Calculated properties

PET-OMAD-S+D3(BJ) (machine-learned potential) run on LiGaS2 in No. 164, +1.5% (0001) biaxial strain finished: strain energy Es = 4.002 meV per atom, direction-averaged in-plane stress σip (positive for tension) = 2.663 GPa
PET-OMat-S (machine-learned potential) run on Ni4Al2BiSb in No. 6, +0.5% [001] uniaxial strain finished: strain energy Es = 0.103 meV per atom, σ (uniaxial, tension positive) = 0.433 GPa
PET-OMAD-S (machine-learned potential) run on PtNiSi2 in No. 26, -4.5% [001] uniaxial strain finished: strain energy Es = 17.16 meV per atom, σ (uniaxial, tension positive) = -9.846 GPa
PBEsol run on GaAl2PAs2 in No. 156, -2.4% (0001) biaxial strain finished: strain energy Es = 14.03 meV per atom, direction-averaged in-plane stress σip (positive for tension) = -4.395 GPa
MACE-MPA-0+D3(BJ) (machine-learned potential) run on InAlO3 in No. 161, -0.5% (11-20) biaxial strain finished: strain energy Es = 0.487 meV per atom, direction-averaged in-plane stress σip (positive for tension) = -1.530 GPa
r²SCAN+rVV10 run on ordered In0.75Ga0.25P0.25Sb0.75 in No. 25, +1.2% [001] uniaxial strain finished: strain energy Es = 0.559 meV per atom, σ (uniaxial, tension positive) = 0.500 GPa
PET-OMat-S (machine-learned potential) run on rutile TiO2 in P42/mnm, +2.4% biaxial strain in the (110) plane, other dimensions held finished: strain energy Es = 21.50 meV per atom, direction-averaged in-plane stress σip (positive for tension) = 12.57 GPa
PBEsol run on GeSe, 2D slab, both in-plane lattice constants changed by +3% finished: strain energy Es = 14.04 meV per atom, average in-plane stress σ2D (+ tensile, − compressive) = 1.695 N/m
PBE run on LuGaPAs in Pmm2, +1.6% biaxial strain in the (010) plane, other dimensions held finished: strain energy Es = 5.644 meV per atom, direction-averaged in-plane stress σip (positive for tension) = 2.031 GPa
GFN1-xTB (tight binding) run on ordered WS0.75Se1.25 in No. 156, -2% (0001) biaxial strain finished: strain energy Es = 10.18 meV per atom, direction-averaged in-plane stress σip (positive for tension) = -4.666 GPa
SevenNet-0 (machine-learned potential) run on Li2PtC2 in No. 164, +1% [11-20] uniaxial strain finished: strain energy Es = 0.086 meV per atom, σ (uniaxial, tension positive) = 0.204 GPa
LDA run on rock-salt PbSe in No. 225, -2% [111] uniaxial strain finished: strain energy Es = 1.463 meV per atom, σ (uniaxial, tension positive) = -0.939 GPa
PBEsol run on AlGa2N3 in No. 44, +1.5% (001) biaxial strain finished: strain energy Es = 3.906 meV per atom, direction-averaged in-plane stress σip (positive for tension) = 3.714 GPa
Tersoff (force field) run on ordered Ge0.25Si0.75 in No. 115, -3% (100) biaxial strain finished: strain energy Es = 23.77 meV per atom, direction-averaged in-plane stress σip (positive for tension) = -6.386 GPa
r²SCAN run on La3Ag3Si2Ge in No. 174, +1% (0001) biaxial strain, out-of-plane dimension fixed finished: strain energy Es = 2.119 meV per atom, direction-averaged in-plane stress σip (positive for tension) = 1.542 GPa
PET-OMAD-S (machine-learned potential) run on HfZrNbN3 in No. 44, -0.8% (001) biaxial strain finished: strain energy Es = 2.097 meV per atom, direction-averaged in-plane stress σip (positive for tension) = -3.837 GPa
PET-OMAD-S (machine-learned potential) run on CaMgZn4As4 in No. 10, -1.2% (001) biaxial strain finished: strain energy Es = 2.295 meV per atom, direction-averaged in-plane stress σip (positive for tension) = -1.570 GPa
EAM (force field) run on WMo2 in No. 164, +3.6% (0001) biaxial strain, out-of-plane dimension fixed finished: strain energy Es = 79.47 meV per atom, direction-averaged in-plane stress σip (positive for tension) = 20.77 GPa
PBEsol run on ordered Sc0.25Al0.25In0.5N in No. 10, -1% (001) biaxial strain finished: strain energy Es = 3.309 meV per atom, direction-averaged in-plane stress σip (positive for tension) = -4.601 GPa
PBEsol run on TiPtSi in Pnma, +1% biaxial strain in the (001) plane finished: strain energy Es = 2.951 meV per atom, direction-averaged in-plane stress σip (positive for tension) = 3.404 GPa
PET-OMAD-S (machine-learned potential) run on Ga4Al2P5As in Pmm2, -1.5% uniaxial strain along [010], other dimensions held finished: strain energy Es = 2.119 meV per atom, σ (uniaxial, tension positive) = -2.218 GPa
AM05 run on MnBi in P63/mmc, +2.4% biaxial strain in the (0001) plane (remark: doubtful) finished: strain energy Es = 9.221 meV per atom
r²SCAN run on Fe2NiB3 in Cmcm, -4.5% biaxial strain in the (001) plane (remark: doubtful: it includes the strain energy of another functional's geometry) finished: strain energy Es = 58.16 meV per atom
PBE run on ordered Ge1.5Si1.5N4 in No. 5, +2.25% (010) biaxial strain, out-of-plane dimension fixed finished: strain energy Es = 14.86 meV per atom, direction-averaged in-plane stress σip (positive for tension) = 10.15 GPa